Simulation summary

| crystal | symmetry | theory | ε∞ | lattice contribution to the static dielectric constant | refr. index | optical anisotropy Δn | optical reflectivity at photon energies below Eg | electronic dipole polarizability [Å³ per formula unit] |
|---|---|---|---|---|---|---|---|---|
| SrMg5P4 | P-3m1 | DFT-r2SCAN | 7.34 | 9.66 | 2.71 | 0.075 | 0.212 | 34.5 |